* tetragonal silver cadmium gallium sulfide AgCd$_2$GaS$_4$ in I-42m, temp. 300 K: DFT-r2SCAN percentage ratio of third-order to harmonic forces under classical thermal sampling 22, 100 × τ$_{4ph}$⁻¹/τ$_{total}$⁻¹ for heat-carrying modes 31, tunnelling contribution as a percentage of thermal conductivity 4
* CaRu2O6 in Pnma, at 300 K: DFT-r2SCAN percentage ratio of third-order to harmonic forces under classical thermal sampling 16, 100 × τ$_{4ph}$⁻¹/τ$_{total}$⁻¹ for heat-carrying modes 3, tunnelling contribution as a percentage of thermal conductivity 7
* CuZnGaSe3 in Cm: DFT-r2SCAN (remark: signs depend on the cell's orientation) piezoelectric stress constant (e$_{31}$) 0.02 C/m2, piezoelectric stress constant (e$_{32}$) 0.04 C/m2, piezoelectric stress constant (e$_{33}$) 0.02 C/m2, piezoelectric stress constant (e$_{35}$) 0.00 C/m2
* delafossite CuScO$_2$ in R-3m, temp. 300 K: DFT-r2SCAN phonon thermal conductivity (κ$_{ph}$) 23 W/mK, κ$_{lat}$ without phonon-isotope scattering 24 W/mK, κ$_L$ at 100 nm grain size 12 W/mK, lattice thermal diffusivity α$_L$ 9.0 mm²/s, heat capacity at constant volume (C$_v$) 2.56 MJ/(m³ K), heat-capacity-weighted relative anharmonic linewidth (% of phonon frequency) 1.6
* monoclinic AsSe$_2$ in C2/m: HSE06 with spin–orbit coupling intrinsic S(600 K) along the σ$_{max}$ axis -71 μV/K, intrinsic S(900 K) along the σ$_{max}$ axis -11 μV/K, Seebeck coefficient S of the undoped material at 600 K along the axis of second-highest conductivity -295 μV/K, Seebeck coefficient S of the undoped material at 900 K along the axis of second-highest conductivity -123 μV/K, Seebeck coefficient S of the undoped material at 600 K along the principal axis of lowest conductivity -548 μV/K, Seebeck coefficient S of the undoped material at 900 K along the principal axis of lowest conductivity -393 μV/K
* monoclinic lanthanum copper selenide LaCuSe$_2$ in P2$_1$/c, temp. 300 K: r²SCAN+rVV10 percentage ratio of third-order to harmonic forces under classical thermal sampling 23, 100 × τ$_{4ph}$⁻¹/τ$_{total}$⁻¹ for heat-carrying modes 19, tunnelling contribution as a percentage of thermal conductivity 31
* cubic Cs$_3$SbS$_3$ in P2$_1$3: r²SCAN+rVV10 (remark: without LO-TO splitting) ω$_{max}$(Γ) 340 1/cm
* orthorhombic calcium palladium fluoride Ca$_2$PdF$_6$ in Cmce, p-type conduction: r²SCAN with spin–orbit coupling (remark: The undoped crystal's own electrons and holes change the coefficient by 10 μV/K or more up to 10¹⁸ per cm³ at 900 K, and the second set's often at heavier doping and lower temperature too. Those values hang on the gap, and on giving electrons and holes the same relaxation time. r2SCAN usually makes a gap too narrow. HSE06 gives these bands a gap of 3.76 eV; The holes are so heavy that they may hop rather than move in bands, which the calculation assumes) S (600 K, doping 1e+18 cm⁻³) 830 μV/K, S (600 K, doping 1e+19 cm⁻³) 632 μV/K, S (600 K, doping 1e+20 cm⁻³) 433 μV/K, S (600 K, doping 1e+21 cm⁻³) 230 μV/K
* tetragonal lithium barium zirconium fluoride LiBaZr$_2$F$_{11}$ in I4/m: DFT-r2SCAN Fröhlich α (electrons) 30.6, average longitudinal optical (LO) phonon energy 50 meV
* monoclinic technetium oxide TcO$_2$ in P2$_1$/c, temp. 300 K: DFT-r2SCAN κ$_L$ ∥ a (within one 100 nm grain) 15 W/mK, lattice thermal conductivity along the b axis within a single 100 nm grain 18 W/mK, c-axis lattice thermal conductivity of a single 100 nm grain 16 W/mK
* triclinic GeSbF$_5$ in P1: r²SCAN and r²SCAN+rVV10 max. EO coefficient r$_{ij}$ 9.27 pm/V, (n³r)_max 42.6 pm/V, maximum electro-optic figure of merit n³r/ε (ε along the field) 5.32 pm/V
* cubic Mg-Nb-Ru-In compound MgNbRuIn in F-43m: DFT-r2SCAN position of the strongest infrared absorption band 168 1/cm, integrated intensity of the strongest infrared absorption band 2763 km/mol, IR intensity summed over all modes 3001 km/mol, ω$_{LO}$,max 315 1/cm